r2SCAN meta-GGA predicts that tetragonal ordered Hf₀.₅Ti₀.₅N (I4₁/amd, #141) has a computed bandgap of 0.00 eV.
r2SCAN meta-GGA gives Ca2RuGa3 (R-3m) an average volume per atom of 18.9 Å3/atom.
HSE06 hybrid DFT gives trigonal In₂Ag₂MgBa (P-3m1, #164) a lowest optical phonon frequency at Γ (imaginary shown as negative) of 45.20 1/cm.
r²SCAN+SOC gives orthorhombic ordered CaAuAs₀.₇₅P₀.₂₅ (Fmm2, #42) a computed bandgap of 0.00 eV.
DFT (PBEsol) gives monoclinic Ga₄N₃Sb (Pm, #6) a lowest optical phonon frequency at Γ (imaginary shown as negative) of 75.88 1/cm.
r2SCAN meta-GGA gives trigonal Ga₂Ag₂LaSr (P-3m1, #164) (+2.4% [11-20] uniaxial strain) (remark: doubtful: the k-mesh, or the interpolation on it, may be too coarse) a ΔE vs. the undeformed cell of 1.245 meV/atom and an applied uniaxial stress (σ > 0 for tension) of 0.624 GPa.
r2SCAN meta-GGA predicts that trigonal ordered Ga₀.₇₅Al₀.₂₅P₀.₅As₀.₅ (P3m1, #156) (under uniaxial strain of +2.4% in the [1-100] direction, other dimensions fixed) has a mean nearest-neighbor separation of 2.403 angstrom, a shortest Al nearest-neighbour distance of 2.405 angstrom and a distance from Al to its farthest first-shell neighbor of 2.474 angstrom.
r2SCAN meta-GGA predicts that Na2InBi (Cmcm) has a lowest optical phonon frequency at Γ (imaginary shown as negative) of -32.35 1/cm.
r²SCAN+D3(BJ) gives tetragonal CuAuPt₂ (P4/mmm, #123) a formation energy of -0.04 eV per atom.
DFT (PBEsol) gives orthorhombic Sn₂HfGeO₈ (Cmmm, #65) a formation energy of -2.20 eV per atom.
r2SCAN meta-GGA predicts that tetragonal K₂RbH₂F (I4/mmm, #139) (+1.5% biaxial (001) strain at constant perpendicular cell length) has a static dielectric constant of 7.5.
DFT (PBEsol) predicts that monoclinic ordered Ge₀.₅Si₀.₅O₂ (P2₁/c, #14) (remark: without LO-TO splitting) has an ω_max(Γ) of 870 1/cm.
HSE06 hybrid DFT predicts that Sc3NiCu2 (Cmmm) has a lowest optical phonon frequency at Γ (imaginary shown as negative) of 53.65 1/cm.
DFT-LDA gives trigonal NiRu₃Mo₂ (P3m1, #156) (remark: doubtful: it includes the strain energy of another functional's geometry) a formation energy of 0.10 eV per atom.
PBEsol+SOC gives FeGa (Pm-3m) a highest spin moment of any atom of 0.817 Bohr magnetons and a maximum on-site orbital magnetic moment (absolute value) of 0.047 Bohr magnetons.
DFT-LDA gives tetragonal GaIrO₄ (I4₁md, #109) an average volume per atom of 10.1 Å3/atom.
r2SCAN meta-GGA predicts that tetragonal Ni₂PtPdGeSi (P4mm, #99) (-2.4% [110] uniaxial strain) has a lowest optical phonon frequency at Γ (imaginary shown as negative) of 85.89 1/cm.
DFT (PBEsol) predicts that Ti3IrGa5 (P-62m) has a bulk modulus K of 137 GPa.
DFT-LDA gives tetragonal Zn₄PdPt₂ (I4/mmm, #139) a formation energy of -0.44 eV per atom.
rVV10 gives HfMoS3Te (P3m1) (at 4 GPa) an average volume per atom of 20.4 Å3/atom.
MACE-MPA-0 (machine-learned potential) predicts that monoclinic ordered CaAl₀.₅Ga₀.₅SbO₅ (C2, #5) has a formation energy of -2.41 eV per atom.
r2SCAN meta-GGA predicts that orthorhombic Sn₈AgNi (C222, #21) has a Debye characteristic temperature from elastic data of 202.6 K.
DFT (PBEsol) gives rhombohedral CoScH₆ (R-3m, #166) a lowest optical phonon frequency at Γ (imaginary shown as negative) of -30.33 1/cm.
DFT (PBEsol) gives rhombohedral ordered HgSe₀.₄Te₀.₆ (R3m, #160) (+0.75% [1-100] uniaxial strain) a ΔE vs. the undeformed cell of 0.156 meV/atom and an applied uniaxial stress (σ > 0 for tension) of 0.237 GPa.